Simulation summary

r2SCAN+D3(BJ) predicts that a 2D slab of Ni₂VTe₃ (P2₁/m, no. 11) (layer count 1) has an average DOS within approximately ±0.2 eV of the Fermi level of 0.546 states/eV per atom. optPBE-vdW gives the (10-10) Ca₆Ba surface (R-3, no. 148) (d_slab = 14.2 Å) an average DOS within approximately ±0.2 eV of the Fermi level of 1.445 states/eV per atom. PBEsol gives the (101) MoNb₄ surface (I4/m, no. 87) (d_slab = 8.8 Å) an average DOS within approximately ±0.2 eV of the Fermi level of 1.137 states/eV per atom. HSE12 predicts that CuRh₄Sc₃ (R-3m, no. 166) has an average DOS within approximately ±0.2 eV of the Fermi level of 0.279 states/eV per atom. r2SCAN gives a (110) film of Cs2Rh2NiS4 (about 8 Å thick (on the ordered crystal's own axes), with O for the outermost S) an average DOS within approximately ±0.2 eV of the Fermi level of 0.260 states/eV per atom, a spin polarization ratio near the Fermi energy of -61.27 % and a largest atomic spin magnetic moment of 0.531 μB. r2SCAN gives the (11-20) Zn₇AuPt₂ surface (P3m1, no. 156) (d_slab = 4.3 Å) (remark: doubtful) an average DOS within approximately ±0.2 eV of the Fermi level of 0.330 states/eV per atom. HSE06 predicts that the (10-10) Zr₂Hf surface (P6/mmm, no. 191) (d_slab = 17.1 Å) has an average DOS within approximately ±0.2 eV of the Fermi level of 0.653 states/eV per atom. HISS predicts that the (110) Cr₅V₄ surface (I4/mmm, no. 139) (d_slab = 12.2 Å) has an average DOS within approximately ±0.2 eV of the Fermi level of 0.589 states/eV per atom. SOGGA gives the (10-10) surface of Sc3Zn4Si2 (P-62m) (22.2 Å film) an average DOS within approximately ±0.2 eV of the Fermi level of 0.382 states/eV per atom. TM predicts that the (110) Au₂V₃ surface (I4/mmm, no. 139) (d_slab = 4.3 Å) has an average DOS within approximately ±0.2 eV of the Fermi level of 0.936 states/eV per atom. HSE06 gives the (001) Ti₃Sc surface (Pmmn, no. 59) (d_slab = 15.7 Å) an average DOS within approximately ±0.2 eV of the Fermi level of 0.789 states/eV per atom. r2SCAN predicts that the (100) Ga₂Cu₄Au₅ surface (C2/m, no. 12) (d_slab = 8.5 Å) has an average DOS within approximately ±0.2 eV of the Fermi level of 0.266 states/eV per atom.